{"formula": "InHg2CsSe4", "sg": "No. 23", "xc": "DFT (r2SCAN)", "lowest optical phonon at the zone centre (negative if imaginary) [cm⁻¹]": 22.40, "mean electronic relative permittivity": 5.168, "long-wavelength refractive index (mean over directions)": 2.273}
{"formula": "TaRhBa2O6", "sg": "No. 225", "xc": "DFT (LDA)", "remark": "doubtful", "mean electronic relative permittivity": 6.734, "long-wavelength refractive index (mean over directions)": 2.595}